Calculated properties

rhombohedral In₂S₃ (indium sulfide) (R3̄c), under biaxial strain of +2% in the (101̄0) plane
functional: rev-vdW-DF2
calculated band gap: 0.00 eV
experimental value: unstrained In2S3 (β, I41/amd): band gap 2.0 eV (direct)

AlSi2TaO8 (I-4m2)
functional: revTPSS
calculated band gap: 3.85 eV

MnS (I-4m2), +2% biaxial strain in the (001) plane, other dimensions held
functional: GGA-PBEsol
largest spin moment on one atom: 3.845 μB
energy relative to the unstrained cell: 5.166 meV/atom
mean in-plane stress, positive in tension: 2.474 GPa
experimental value: unstrained MnS (α, Fm-3m): ordered moment 5 μB (for Mn, low temperature, neutron diffraction)

vanadium aluminum carbide MAX phase (P6₃/mmc), under biaxial strain of -2% in the (0001) plane
functional: r2SCAN meta-GGA
volume: 11.5 Å³/atom

Cu3Al (Pmmn), -0.5% biaxial strain in the (010) plane
functional: GGA-PBEsol
density of states within about 0.2 eV of the Fermi level: 0.329 states/eV per atom

rhombohedral ScBi₂AlO₆ (R3)
functional: GGA-PBE
formation energy: -2.22 eV/atom

Li2Sr (Fd-3m), on the lattice of Li2Ca
functional: GGA-PBEsol
mean distance to the nearest neighbour: 3.243 Å
mean distance from the Sr site to its 16 nearest neighbours: 3.635 Å

trigonal Al₂NP (P3m1), under biaxial strain of +2% in the (112̄0) plane
functional: PET-OMAD-S (machine-learned potential)
lowest optical phonon at the zone centre (negative if imaginary): 145.5 cm⁻¹

Hf₂TiSnS₈, atomically thin sheet, uniaxial ΔL/L_0 = +1.5% along the in-plane direction orthogonal to a shortest lattice vector
functional: GGA-PBEsol
ionization potential: 6.34 eV

monoclinic Au₃Fe (C2/m)
functional: EAM (force field)
bulk modulus: 176 GPa

PbFCl-type SrFBr
functional: SevenNet-0 (machine-learned potential)
volume: 22.7 Å³/atom

Ni (nickel)
functional: PW91
magnetic moment: 0.64 μB/atom
experimental value: saturation moment per atom 0.6 μB (bulk value)

SnGe (F-43m)
functional: GGA-PBEsol
remark: without LO-TO splitting
highest zone-center phonon: 227 cm-1

rhombohedral ordered Zr₀.₈Ti₀.₂N (R3̄m)
functional: optB88-vdW
volume: 11.6 Å³/atom

monoclinic MgPb₄S₃Se₂ (Cm), [001]–[010] shear strain: +4.5%
functional: GGA-PBE
electron effective mass: 0.22 m_e

trigonal Nd₂S₃ (neodymium(III) sulfide) (P3̄m1)
functional: GGA-PBEsol
largest spin moment on one atom: 2.900 μB